First-principles data

At the r2SCAN+rVV10 level, SiF4 (I-43m) shows a mean Bader atomic volume of silicon of 2.6 Å3 and a mean Bader atomic volume of fluorine of 16.7 Å3.
At the r²SCAN level, Ir2AuSn4 (R-3m) shows a mean Bader atomic volume of iridium of 23.1 Å3, a mean Bader atomic volume of gold of 23.9 Å3 and a mean Bader atomic volume of tin of 19.6 Å3.
At the r²SCAN level, SrAl(PO4)2 (P-3m1) shows a mean Bader atomic volume of strontium of 16.8 Å3, a mean Bader atomic volume of aluminum of 3.1 Å3, a mean Bader atomic volume of phosphorus of 2.7 Å3 and a mean Bader atomic volume of oxygen of 15.4 Å3.
At the r²SCAN level, Mn3NiIr4 (Pmmm) shows a mean Bader atomic volume of manganese of 9.4 Å3, a mean Bader atomic volume of nickel of 10.2 Å3 and a mean Bader atomic volume of iridium of 17.0 Å3.
At the r²SCAN level, LaAuZn (P63/mmc) shows a mean Bader atomic volume of lanthanum of 22.4 Å3, a mean Bader atomic volume of gold of 29.0 Å3 and a mean Bader atomic volume of zinc of 18.4 Å3.
At the r2SCAN+U level, FeAmTeO6 (P-31c) shows a mean Bader atomic volume of iron of 7.6 Å3, a mean Bader atomic volume of americium of 18.4 Å3, a mean Bader atomic volume of tellurium of 8.4 Å3 and a mean Bader atomic volume of oxygen of 14.0 Å3.
According to r²SCAN, BaSr3In4 (P4/mmm) has a mean Bader atomic volume of barium of 30.7 Å3, a mean Bader atomic volume of strontium of 22.2 Å3 and a mean Bader atomic volume of indium of 45.3 Å3.
According to r2SCAN+U, Ag2PuF6 (Immm) has a mean Bader atomic volume of silver of 19.3 Å3, a mean Bader atomic volume of plutonium of 15.4 Å3 and a mean Bader atomic volume of fluorine of 13.5 Å3.